trigonal NbLiO3 (11-20) surface, 10.3-Å-thick slab by DFT (PBE) -> conduction band minimum below the vacuum level 3.75 eV; vs measured: NbLiO3 (R3c): electron affinity = 1.5 eV